First-principles data

We ran r2SCAN on Ag6 P2 Sr1 (space group P4/mmm) and found that its enthalpy of formation is -0.3 eV atom⁻¹.
When As2 Sr1 Zr1 (space group R-3m) is calculated with r2SCAN+rVV10, the wavelength of the dip in reflectivity is 450 nm and the dip reflectivity R_dip is 25 %.